[r²SCAN] Ta2Nb3W (Cm, No. 8): energy of formation = -0.01 eV per atom
[GGA-PBEsol] MgGa2Se3Te (P1, No. 1): energy of formation = -0.67 eV per atom
[r²SCAN] In3Zn (Pm-3m): energy of formation = 0.10 eV per atom
[r²SCAN] Zr2NbMoC3 (R3m, No. 160): energy of formation = -0.61 eV per atom
[PET-OMAD-S (machine-learned potential)] Cs2Rb2BeP2 (R-3m, No. 166): energy of formation = -0.35 eV per atom
[r²SCAN+SOC] ZrTi4NbN6 (P3m1, No. 156) (remark: doubtful: it includes the strain energy of another functional's geometry): energy of formation = -1.79 eV per atom
[LDA] ordered In0.5Ga0.25Al0.25P0.75As0.25 (Cm, No. 8) (remark: doubtful: it includes the strain energy of another functional's geometry): energy of formation = -0.32 eV per atom
[r²SCAN+SOC] KRb3Sr4BiAs3 (I4mm, No. 107): energy of formation = -0.93 eV per atom